Formula, Space group, System, Functional, Result, expt.
half-Heusler IrNbGe, -, temperature: 300, r²SCAN, κ_L along c at 300 K (r2SCAN-BTE) 32.38 W m⁻¹ K⁻¹, -
Ag2CdSiTeS3, Cm, -, r²SCAN, formation energy per atom -0.46 eV per atom, -
MgMnB24C4, Imm2, -, r²SCAN, highest magnetic moment on any atom 4.18 μ_B; μ_0M_s 0.00 T; min(E_non-FM) − E_FM -17 meV per magnetic atom, -
galena (lead sulfide), Fm-3m, -, r²SCAN, calculated VBM–CBM gap 0.69 eV, band gap = 0.4 eV (galena)
La3O6B, P-3, -, HSE06, calculated minimum direct band gap 4.31 eV; calculated E_g^SOC 4.18 eV, -
Sc2LaBaTlSe2S4, Cc, -, r²SCAN, atomic volume 25.8 Å3/atom, -
Mo2Nb2O11, P-1, -, r²SCAN+U, shear modulus 55 GPa; modulus of elasticity in tension 145 GPa, -
(10-10)-oriented Bi2Pb3Te6 surface, P3_112, -, r²SCAN+rVV10, E_surf 0.38 J m-2, -
Sn2Rh3TiZr2Li3Ge, Imm2, -, DD-r²SCANH with spin-orbit coupling, DD-r²SCANH E_g(min. direct) − E_g(fundamental) 0.03 eV, -
WCuCsO4, F-43m, temperature: 600, "self-consistent phonons (a learned potential corrected by r²SCAN+U, on DFT's structure as the potential relaxed it when warm)", "degree of anharmonicity σ at 600 K excluding zero-point motion (SCPH, potential corrected to r2SCAN+U) 0.48", -
WRhPt, Imm2, -, r²SCAN, atomic volume 14.7 Å3/atom, -
(110)-oriented zinc-blende copper(I) chloride surface, F-43m, -, r²SCAN+rVV10, E_surf 0.19 J m-2, -
BiSnGa, R3m, -, r²SCAN+rVV10, shear modulus 18 GPa; modulus of elasticity in tension 48 GPa, -
SbBO4, I41/amd, temperature: 300, Boltzmann equation in r²SCAN, "avg. lattice thermal conductivity (LTC) at 300 K with the r2SCAN meta-GGA 24.2 W m⁻¹ K⁻¹; smallest principal value of the lattice thermal conductivity tensor at 300 K from the Boltzmann transport equation with r²SCAN 22.18 W m⁻¹ K⁻¹; anisotropy factor κ_lat(max)/κ_lat(min) at T = 300 K from the BTE with the r2SCAN meta-GGA 1.28; mean relative spectral width of the phonon modes at 300 K from Boltzmann transport theory at the r²SCAN level 0.98 %; relative coherence contribution to the lattice thermal conductivity at 300 K (BTE, r2SCAN) 1.90 %", -
GaMg2SbN4, Pmn2_1, temperature: 300, Boltzmann equation in r²SCAN, "avg. lattice thermal conductivity (LTC) at 300 K with the r2SCAN meta-GGA 61.5 W m⁻¹ K⁻¹; smallest principal value of the lattice thermal conductivity tensor at 300 K from the Boltzmann transport equation with r²SCAN 46.09 W m⁻¹ K⁻¹; anisotropy factor κ_lat(max)/κ_lat(min) at T = 300 K from the BTE with the r2SCAN meta-GGA 1.64; mean relative spectral width of the phonon modes at 300 K from Boltzmann transport theory at the r²SCAN level 0.43 %; relative coherence contribution to the lattice thermal conductivity at 300 K (BTE, r2SCAN) 0.34 %", -
LaAuO2, P2/c, -, r²SCAN, average O 1s screening shift 0.96 eV, -
W3O8, Pbam, -, "r²SCAN, from the optical spectrum", plasma frequency ω_p of the free electrons 3.20 eV, -
(102)-oriented FeErC surface, P4_2/mmc, -, r²SCAN, E_surf 1.60 J m-2, -
(10-10)-oriented Hg5Ba surface, P6/mmm, -, GGA-PBEsol, E_surf 0.47 J m-2, -
Bi4Sn4MgY4Li3, P-42m, -, r²SCAN+rVV10, bulk modulus 52 GPa, -
SnPb2O6, Pnnm, -, HSE06, atomic volume 13.2 Å3/atom, -
SnBe2SiP4, I-4, -, r²SCAN, bulk modulus 88 GPa, -
RhGa3Au4O8, P6_3/mmc, -, r²SCAN, formation energy per atom -1.17 eV per atom, -
Ac2BiO2, Cmcm, -, r²SCAN+rVV10, net magnetization 0.00 μ_B/atom, -